Simulation summary

Sc2Te3 (R-3c), (10-11) surface, 8.9 Å film by PBEsol => computed band gap 0.98 eV
ZrAl2Si (I4/mmm), (100) surface, 3.8 Å film by HSE06 => computed band gap 0.00 eV
FeNiGe (P-62m) by HSE06 => computed band gap 0.00 eV
Ag2Zn8Ga (C2/m), (001) surface, 12.7 Å film by HISS => computed band gap 0.00 eV
Au4Mg2SiGeS6Se2 (Cm) by mBJ => computed band gap 1.29 eV
Li4CuNCl2 (Immm) by HISS => computed band gap 2.80 eV
Sr2ScO3Cl (P4/nmm) by BEEF-vdW => computed band gap 4.12 eV
Mg2Cd3S4Te (11-20) surface (R3m), d_slab = 4.2 Å by HISS => computed band gap 3.68 eV